hexagonal NTa (P-62m), Zr diffusion by exchange with a vacancy, Ta-site species + V_Ta pair, chemical-potential range cut off by elemental precipitation or spontaneous vacancies, stability against other compounds not imposed by PBEsol on r²SCAN geometries (remark: the same calculation in r2SCAN missed its lab check; may not be converged with the cell's size; diffusion in real samples may be far faster) => activation energy for diffusion including vacancy formation in the tantalum-rich limit 6.80 eV, activation energy for diffusion including vacancy formation in the nitrogen-rich limit 4.11 eV
aqueous cleavage of the Ga-O bond of Ga(OH)2(H2O)-OZn(OH)(H2O)2 (a cluster model of an oxide of In, Ga, Zn or Sn, such as IGZO or ITO) by acid hydrolysis with H3O⁺, 3 more waters included explicitly, 1 mol dm⁻³ etchant, proceeds by hydrolysis by LC-ωPBE-D3(BJ)/SMD//B3LYP-D4 (remark: this method missed its lab check; the metal has fewer neighbors than in many solids, so may react far more easily than its film; the metal may hold too few waters; ωB97M-V's barriers on metals are below measured ones; forms with a further bridge, which can be much lower, were left out) => activation free energy at 25 °C (largest rise from the reactants or any earlier minimum) 71.8 kJ mol⁻¹, common logarithm of the transition-state theory (TST) rate per bond per second in 1 molar etchant at 25 °C 0.2
reaction Al(CH3CH(CH2)CH3)(iPr-amd)* → Al(iPr-amd)* + CH3CH(CH2)CH3* on Al/Cu-terminated η2-CuAl(001) (axes b < c < a), iPr-amd: N,N'-diisopropylacetamidinate by harmonic transition-state theory on optB88-vdW//rev-vdW-DF2 (remark: the same calculation in rev-vdW-DF2 missed its lab check on barriers) => log₁₀ of the forward rate constant kf (s⁻¹) at 200 °C 5.8, log₁₀ of the forward rate constant kf (s⁻¹) at 300 °C 7.6, log₁₀ of the forward rate constant kf (s⁻¹) at 400 °C 8.8, base-10 logarithm of the per-site reverse rate constant in s⁻¹ at 300 °C and unit coverages 10.1
a-InGaZnO (In:Ga:Zn = 4:2:3), nearest metal to an H on metal at an O vacancy holding one H (charge -1; with two electrons trapped on metals) by HSE06 ΔSCF on r²SCAN geometries (remark: not checked against measurements; a learned potential made the glass; without the cell's charged background, about 0.2 eV higher per unit of positive charge; most sites may ionize in a larger cell; some sites include a lasting rearrangement of the glass; most sites are probably less stable than at charge +1) => ΔEB(In 3d) relative to the In average in the defect-free film (mean of 6 sites where the atom is In) 0.13 eV, lower end of the range of In 3d binding-energy shifts ΔEb at 6 In sites (zero at the In mean of the film without defects) -0.32 eV, maximum ΔEB(In 3d) over 6 In-occupied sites, referenced to the mean for In in the defect-free film 0.56 eV
Al2O3 film on the GaN(0001) substrate, Al atom (bonded to 1 H at 1.61 Å and 3 O at 1.71 to 1.80 Å; bonded to the added H; 4.3 Å into the amorphous Al2O3 from the interface at the Ga face (0001) of GaN) at interstitial H (charge -1; 3.3 Å into the amorphous Al2O3 from the interface at the Ga face (0001) of GaN) in a stack by PBEsol ΔSCF on HSE06 geometries (remark: atoms' shifts narrowly missed their lab check; one small model of the interface; the glass has partly ordered; includes a wider rearrangement of the stack; the frozen core made Al's shifts 12% off in test molecules) => Al 2p core-level shift (CLS) referenced to the same atom in the defect-free cell -0.53 eV, initial-state term of ΔEB(Al 2p) relative to the same atom in the defect-free model -0.38 eV, contribution of final-state screening to the aluminum 2p XPS shift compared with the same atom without the defect -0.15 eV
beta-Ga2O3 (C2/m), K_Ga, at the Ga site with 4 O neighbors (average distance 1.84 Å), spin moment 4 μB in the +2 charge state and 3 μB in the +1 charge state, with the +1 charge state in a metastable structure by HISS (remark: the same atoms are lower as another defect; the spin is unsure; such barriers missed their lab check, and real ones can be far lower) => Marcus barrier for conduction-band electron capture by the +2 charge state 1.80 eV
surface step HCOOH* → HCO* + OH* on Ru (10-15) precovered by 1.8 (EtCp) per nm², slab cell with a surface area of 1.69 nm² by r²SCAN+rVV10//rev-vdW-DF2 (remark: the same calculation in rev-vdW-DF2 missed its lab check on clean surfaces' barriers; the clean surface's cell may differ in width) => change in apparent activation energy relative to the clean surface, both measured from the gas phase 0.14 eV
elementary step Al(C2H5)3* → Al(C2H5)2* + C2H5* over the Al/Co termination of CoAl(110) after deposition of 14.3 Al atoms per nm², slab cell with a surface area of 0.91 nm² by harmonic transition-state theory on r²SCAN+rVV10//rev-vdW-DF2 (remark: the same calculation in rev-vdW-DF2 missed its lab check on clean surfaces' barriers; the saddle has no imaginary mode on a rigid slab; the slab's lower magnetic state isn't used; may be too fast, as any rise to the separated fragments isn't counted) => log10 of the probability of reaction per surface impingement from the gas at 300 °C 0.0
bixbyite In2O3, Ga_In–O_i center, ground-state structure at each charge state q by DFT-HSE06 (remark: not checked against measurements) => (2+/1+) level relative to the valence band maximum 0.70 eV, pressure coefficient of ε(+2/+1) − EV -32 meV/GPa, ∂(E_CBM − ε(+2/+1))/∂P 69 meV/GPa
gaseous GeClI2, name: chlorodiiodogermyl radical by binary-encounter-Bethe (BEB) theory on G0W0 levels//ωB97X-D3(BJ) (remark: not checked against measurements) => total ionisation cross section σ_ion for 10 eV electrons 0.151 Å², total ionisation cross section σ_ion for 12 eV electrons 1.71 Å², total ionisation cross section σ_ion for 15 eV electrons 5.07 Å², total ionisation cross section σ_ion for 20 eV electrons 9.70 Å², total ionisation cross section σ_ion for 30 eV electrons 15.0 Å², total ionisation cross section σ_ion for 50 eV electrons 18.0 Å²
bare W(110), C atom (bonded to 3 H and N; one of 2 alike) of intact adsorbed HNMe2, coverage 0.88 per nm² by PBEsol ΔSCF on r²SCAN+rVV10 geometries (remark: its lab check passed, but had no case like this) => C 1s binding energy (referenced to the Fermi level, calibrated to one measured line) 285.68 eV
α-Ga2O3 (R-3c) with Ge on 3.12% of the Ga sites (1.3×10²¹ cm⁻³), periodic array of neutral dopants, at the undoped r2SCAN lattice, no spin-orbit coupling by HSE06 on r²SCAN geometries (remark: this method missed its lab check) => Fermi energy EF above the valence-band maximum (VBM) 5.717 eV, conduction-electron optical mass m_opt 0.412 m_0, bare plasma frequency ωp 2.08 eV
borosilicate glass (Si30B8O72 model, Si:B = 15:4), one HF molecule, at one cell's bottleneck, in a ring of 6 Si, 1 B and 7 O atoms, centred 2.13 Å from the nearest atom of the undisturbed glass, closest contact H to O 1.59 Å by r²SCAN+rVV10 (remark: not checked against measurements; the glass is a bond-switching model; one of the path's saddles is unconfirmed, so the barrier may be too low) => overall permeation barrier along the optimal minimum-energy path (MEP) through the glass, referenced to the isolated gas species -0.03 eV, migration energy Em (deepest site to the peak of the lowest-barrier path across the glass) 0.56 eV, permeation-barrier zero-point correction ΔE_ZPE 0.08 eV
3C-CSi (F-43m), Cu_Si, 3C polytype, charge -1, spin 1, about C3v symmetry, nucleus: C with 4 Si at 1.88 to 1.90 Å, 4.77 Å from the atom with the most spin, mean of 6 alike by DFT-HSE06 => principal ¹³C hyperfine coupling constant of smallest magnitude 4.92 MHz, ¹³C hyperfine tensor eigenvalue with the second-largest absolute value 4.94 MHz, ¹³C hyperfine tensor eigenvalue with the largest absolute value 9.83 MHz, core spin-polarisation contribution to the ¹³C Fermi contact term -1.61 MHz
clean (-111) face of HfO2 in the monoclinic phase, C atom (in C2H6N; bonded to 3 H and N; one of 2 alike) of the adsorbed product of the step Zr(NMe2)4 → Zr(NMe2)3* + NMe2*, at a coverage of 0.76/nm² by HSE06 ΔSCF on r²SCAN+rVV10 geometries (remark: not checked against measurements; the product may have lower forms) => carbon 1s core-level binding-energy shift relative to gas-phase TDMAZ C bonded to 3 H and N, averaged over 8 atoms -1.04 eV
(0001)-oriented beta-Si3N4 with surface concentrations of 6.0 NH2/nm2 and 6.0 NH/nm2, reaction N-H* + Sn(iPr)(NMe2)3 → N-Sn(iPr)(NMe2)2* + HNMe2 (first ligand exchange), A_cell = 1.50 nm² by r²SCAN+rVV10 (remark: charges from the smooth valence density) => atoms-in-molecules (Bader) charge on the reacting hydrogen in the activated complex 0.48 e, atoms-in-molecules (Bader) charge on the reacting tin in the activated complex 1.94 e
otherwise clean GaN(10-10), reaction N2H4(g) + Cl* → N2H3* + HCl(g) (exchange with a surface group; the molecule's H atom bonds to the surface group's Cl atom, and the rest of the molecule stays on the surface) at a surface Ga atom, a neighbouring N bears H, 1.32 nm² cell by rev-vdW-DF2//r²SCAN+rVV10 (remark: not checked against measurements) => adsorption energy before reaction, E(adsorbed) − E(separated) -2.18 eV, E(separated products) − E(separated reactants) 0.38 eV
oxygen vacancy with added fluorine near the interface between Si4O5N2 and (001) silicon, at a depth of 4.7 Å in amorphous Si4O5N2 from interface 1 by DFT-r2SCAN (remark: one site in one model; the defect moves or rebonds away from this site; its rebonding leaves an atom further out short of a bond; not checked against measurements) => Eb,F (positive if bound) w.r.t. interstitial F 4.7 Å into amorphous Si4O5N2 at EF = EV(Si) 2.58 eV
N diffusion toward the bulk at the (111) face of Ni in its ferromagnetic state, N coverage 2.1 atoms/nm², from the most stable surface site to the most stable subsurface site up to 2.15 Å deep by BEEF-vdW on rescaled rev-vdW-DF2 geometries (remark: the same calculation in rev-vdW-DF2 missed its lab check) => effective barrier for the overall process, ZPE not included 1.14 eV
gas-phase ligand exchange Cu(dmap)2 + Al(CH3)3 → Cu(dmap)(CH3) + Al(dmap)(CH3)2, dmap: 1-dimethylamino-2-propoxide by PW6B95-D3(BJ)//ωB97X-D3(BJ) (remark: not checked against measurements) => ΔH_rxn at 298 K -70.0 kJ mol⁻¹
MgZnO2:Mo (space group Pmc2₁) with Mo substituting 6.25% of Zn, [Mo_Zn] = 1.3×10²¹ cm⁻³, ordered alloy, periodic array of neutral dopants, at the undoped r2SCAN lattice, site symmetry 1, no spin-orbit coupling by DFT-r2SCAN (remark: not checked against measurements; another form is close in energy, and other methods may prefer it; dopant states pin the Fermi level, so the carrier count is an estimate) => folding-corrected conduction band slope dE/dk relative to the undoped band's, at the energy one electron per dopant would fill up to 0.87, unfolded conduction-band spectral weight at the Fermi level expected for one electron per dopant 83 %, Mo character of the conduction band at the Fermi level corresponding to one electron per dopant 14 %, fraction of the conduction band on the replaced host atom prior to doping, at the filling level for one electron per dopant 1.9 %
monoclinic ordered Ga0.125Al0.875N (Cm), Mn_Al, atomically ordered alloy, substitution at the 4b Wyckoff site, 4 neighbouring N atoms, average site–N distance 1.89 Å by DFT-HSE06 (remark: less sure for a partly filled d or f shell; the host's gap may be too narrow; this method missed its lab check) => (2+/1+) level relative to the valence band maximum 0.65 eV, (2+/1+) level's depth below the conduction band minimum 4.58 eV, (1+/0) level relative to the valence band maximum 1.19 eV, (1+/0) level's depth below the conduction band minimum 4.03 eV, (0/1-) level relative to the valence band maximum 2.26 eV, (0/1-) level's depth below the conduction band minimum 2.97 eV
gaseous WCl5(AsH3), name: (arsine)pentachlorotungsten by G0W0@ωB97X-D3(BJ)//ωB97X-D3(BJ) (remark: not checked against measurements) => binding energy of occupied level 13, counted from the highest, with levels of like energy grouped 14.9 eV, binding energy of occupied level 14, counted from the highest, with levels of like energy grouped 15.0 eV, binding energy of occupied level 15, counted from the highest, with levels of like energy grouped 15.0 eV, binding energy of occupied level 16, counted from the highest, with levels of like energy grouped 22.4 eV, binding energy of occupied level 17, counted from the highest, with levels of like energy grouped 24.4 eV, binding energy of occupied level 18, counted from the highest, with levels of like energy grouped 24.8 eV
cubic AsGa, Si_As–Sn_Ga center, C3v-symmetric defect, net charge 0 by RPBE at r²SCAN's lattice => ⟨d(Si–Ga)⟩ (defect Si, 3 neighbors, 64-site cell, 1 k-point) 2.368 Å
hexagonal CW (P-6m2), freestanding 3.06 nm thick membrane with (11-20) surface orientation, made, 21-layer slab by DFT-r2SCAN (remark: magnetic here, unlike the bulk, perhaps spuriously; functionals differ widely on its moments) => largest local magnetic moment on any atom 0.15 Bohr magnetons, minimum local magnetic moment (negative if antiparallel to the largest) -0.02 Bohr magnetons, Σμ_i over all atoms in the 42-atom cell 0.24 Bohr magnetons
cubic ordered In0.25Al0.75P (P-43m), Re_Al, alloy with an ordered atomic arrangement by DFT-r2SCAN => nearest-neighbor Re-P distance (charge state +2) 2.32 Å, Re off-site displacement, q = +2 0.01 Å, nearest-neighbor Re-P distance (charge state +1) 2.32 Å, Re off-site displacement, q = +1 0.01 Å, nearest-neighbor Re-P distance (charge state 0) 2.32 Å, Re off-site displacement, q = 0 0.01 Å
thermal ALD of ZrAl3 from ZrF4 followed by AlI3 and then H2 on the Al-terminated D023 ZrAl3(110) surface, doses: 10 Pa for 2 s then 100 Pa for 10 s then 100 Pa for 10 s, with 5 s purges by a mean-field microkinetic model on RPBE//rev-vdW-DF2 (worse than guessing on published processes) (remark: this model missed its lab check; saturation is unsure, as dense layers rebuild the surface; no growth of ZrAl3; that may be false, as this functional puts deposition too far uphill) => net growth per cycle of aluminum at a deposition temperature of 100 °C 0.00 atoms/nm², net growth per cycle of zirconium at a deposition temperature of 100 °C 0.00 atoms/nm², net growth per cycle of aluminum at a deposition temperature of 200 °C -0.053 atoms/nm², net growth per cycle of zirconium at a deposition temperature of 200 °C -0.018 atoms/nm²
a-InGaZnO (In:Ga:Zn = 2:1:1), In atom (bonded to 5 O; 3.33 Å from the defect) at an O vacancy (charge +2; the missing O was bonded to 1 In and 2 Ga; nearest metals Ga at 1.7 Å, Ga at 2.2 Å, In at 2.3 Å, Zn at 3.1 Å and In at 3.3 Å) by DFT-r2SCAN (remark: such values missed their lab check, which had only other elements; a learned potential made the glass; includes a lasting rearrangement of the glass) => C_Q (e²qQ/h) of ¹¹⁵In 108 MHz, asymmetry parameter of the nuclear quadrupole interaction 0.85
fluorinated wurtzite ZnO(10-10) with 11.9 F/nm², ligand transfer F* + Zn(C2H5)2 → C2H5* + ZnF(C2H5), which hands C2H5 to a top Zn atom (originally bonded to 4 F and 1 O), 1.34 nm² slab cell by HSE06-D3(BJ)//r²SCAN+rVV10 (remark: not checked against measurements; other bonds change too; the surface is metastable, as it has a lower form) => ΔE_rxn from the most strongly bound state found to the separated products 1.51 eV
isolated Si adatom on a 1T-PtSe2 monolayer by rev-vdW-DF2 (remark: not checked against measurements; the adatom is metastable, as it's lower once it enters or rearranges the surface) => adatom adsorption energy, E_ads = E(slab+atom) − E(slab) − E(atom) -2.821 eV
the aqueous cleavage of the Al-O bond of Al(OH)2(H2O)-OAl(OH)2(H2O) (a cluster model of Al2O3) by acetic acid, 3 further explicit waters, etchant at 1 mol/L, a path on which the metal first binds the new group by ωB97M-V/C-PCM//B3LYP-D4 (remark: this method missed its lab check; the change with temperature is unreliable; the metal has fewer neighbors than in many solids, so may react far more easily than its film; the metal may hold too few waters; ωB97M-V's barriers on metals are below measured ones; forms with a further bridge, which can be much lower, were left out) => common logarithm of the transition-state theory (TST) rate per bond per second in 1 molar etchant at 80 °C 4.1
monoclinic ZrO2 (P21/c), Mg on Zr's site next to Ta on Zr's site, charge -1 by DFT-r2SCAN => net atomic charge from Bader analysis for one Zr atom 4.5 Å from the center of the defect 2.64 e